Calculated properties

BeCdGe2P4 (I-4) by DFT (r2SCAN) -> mass density 4.08 g/cm3, energy relative to the most stable decomposition products 44 meV/atom, cohesive energy per atom 3.48 eV atom⁻¹
ZnFeRhO4 (Imma) by r2SCAN+U -> mass density 6.29 g/cm3, energy relative to the most stable decomposition products -3 meV/atom